Formula & System & Functional & Largest Cl-Zr-allyl angle [degrees] \\
\hline
gaseous Zr(allyl)Cl3⁺ & doublet, cation of: (allyl)trichlorozirconium & ωB97X-D3(BJ) & 109 \\